Computed values

With GFN1-xTB (tight binding), we obtain for ordered Ge0.125Si0.875 (Cm) (ε_biax = -0.8% in the (001) plane) a calculated E_gap of 0.4 eV.

With LDA, we obtain for Sr2PtAl2Ga (P-6m2) a DOS within ~0.2 eV of EF of 0.686 states/eV per atom.

With HSE06, we obtain for Pb4Br4ICl3 (Cm) (remark: doubtful) a harmonic mean of the directional hole effective masses of 1.833 m₀.

With LDA, we obtain for In3Ga3S3Te2Se (P31m) a calculated E_gap of 0.2 eV.

Calculations on YCuGa2Al4 (P4/mmm) with MACE-MPA-0 (machine-learned potential) yield a min. optical phonon freq. at Γ (imag. as negative) of 67.79 cm-1.

Calculations on GaO (Immm) (+4.5% biaxial strain in the (001) plane, other dimensions held) with DD-PBE0 yield a calculated Eg (direct) of 2.497 eV.

With r²SCAN+D3(BJ), we obtain for Mo3S2SeTe3 (Cm) (P = 6 GPa) an atomic volume of 20 A^3/atom.

With HSE06, we obtain for HfZr3Au2 (P4mm) an atomic volume of 21 A^3/atom.

Calculations on TaNb2MoP4 (Pmm2) with r2SCAN yield a cell parameter a of 3.279 Å, a b of 3.306 Å, a unit cell dimension c of 11.47 Å, a mass density of 7.832 g/cm^3 and an average distance from each atom to its closest neighbor of 2.511 Å.

Calculations on InPO4 (F-43m) with PBEsol yield a Poisson's ratio (Voigt–Reuss–Hill average) of 0.443, a longitudinal acoustic velocity (polycrystalline average) of 6.561 km/s, a transverse acoustic velocity vT in polycrystalline form of 2.099 km/s and a θD from the mean sound velocity of 252.4 K.

Calculations on MgZn5CdS7 (Cm) with PBEsol yield a calculated Eg (direct) of 1.955 eV.

Calculations on Na2GeN2 (I4/mmm) (ε_biax = -0.75% in the (100) plane) with PBEsol yield an elastic strain energy of 0.688 meV atom⁻¹ and an average in-plane stress (tensile positive) of -0.920 GPa.